Simulation summary

## orthorhombic YHfOF₅ (Pmc2₁, orthorhombic)
r²SCAN results
magnetic moment: 0.00 μB/atom

## orthorhombic Be₂B₂O₅ (Cmc2₁, orthorhombic), temperature: 900
r²SCAN results
κ_ph ∥ c (900 K, BTE, r2SCAN): 20.42 W/m-K

## monoclinic Au₂GaAlS₄ (P2/m, monoclinic)
r2SCANh results
electronic dielectric constant: 7.16
frequency of the lowest-lying optic mode at the zone centre: 38 1/cm
highest zone-centre vibrational frequency including the LO shift: 465 1/cm

## monoclinic TiNbO₄ (P2₁, monoclinic)
r2SCAN+U results
largest site-resolved magnetic moment: 0.63 μB
saturation magnetisation μ_0M_s: 0.18 T
lowest energy among non-FM spin configurations, referenced to FM: 3.1 meV per magnetic atom

## monoclinic Si₁₁As₄ (C2/m, monoclinic), (100) surface
r²SCAN results
surface formation energy: 0.92 J m-2

## trigonal YAlTeO₆ (P312, trigonal), temperature: 300
Boltzmann equation in PET-MAD, on a structure that the potential relaxed and DFT didn't results
orientationally averaged κ_ph at T = 300 K from the BTE with MLIP force constants: 12.73 W/m-K
largest eigenvalue of the κ_l tensor at 300 K (MLIP + BTE): 13.49 W/m-K
κ_L along the lowest-κ direction at 300 K (MLIP, BTE): 11.21 W/m-K
κ_L anisotropy (max/min) at 300 K from the phonon BTE with an ML potential: 1.20
κ_L,avg (300 K, isotopically pure, BTE, MLIP): 12.87 W/m-K
mean relative phonon linewidth at 300 K (BTE, machine-learning potential): 0.88 %

## orthorhombic MgNiTiO(PO₄)₂ (Pnma, orthorhombic), (101) surface
r2SCAN+U results
remark: perhaps lowered by a distortion
surface formation energy: 1.20 J m-2

## tetragonal Ta₉W (P4/m, tetragonal)
r²SCAN results
bulk modulus K: 212 GPa

## LiNbO3-type ZnGeO3 (R3c), carriers: electrons
PBEsol, with HSE06's band energies results
share of electron resistivity from LA and TA phonon scattering (nearest 5%): 5 %
DOS effective mass m*_d of electrons with HSE06 band energies: 0.27 m_0

## NaTlSe (F-43m)
DD-r2SCANH with spin-orbit coupling results
calculated electronic band gap: 1.44 eV

## Pt2GaAl2Ge (Pnma)
r2SCAN, for the best-conducting or the mean polarisation results
remark: above a zero of ε1 at 2.67 eV that is too damped to count
energy of the first plasmon for the polarisation of highest conductivity or averaged over polarisations: 16.88 eV

## cubic Mg₄P₆N₁₂Te (I4̄3m, cubic)
r²SCAN results
shear modulus: 75 GPa
E-modulus: 193 GPa

## trigonal Sc₂NH₂ (P3̄m1, trigonal)
r²SCAN results
mass per unit volume: 3.58 g/cc
E_hull (compound itself excluded from the hull): 5 meV/atom
atomisation energy per atom: 4.82 eV per atom
DOS(E_F): 0.30 per eV per atom

## triclinic ZnGaF₅ (P1̄, triclinic), carriers: electrons
HSE06 results
remark: or more
minimum same-k energy spacing from the lowest conduction band to the next near the conduction band minimum in HSE06: 3 eV

## trigonal Sr₃FeVReO₉ (P3̄m1, trigonal)
r2SCAN, for the best-conducting or the mean polarisation results
remark: above a zero of ε1 at 1.21 eV that is too damped to count
energy of the first plasmon for the polarisation of highest conductivity or averaged over polarisations: 1.72 eV

## monoclinic HgGaAlGeAs₄ (Pc, monoclinic), (110) surface
r²SCAN results
surface formation energy: 0.50 J m-2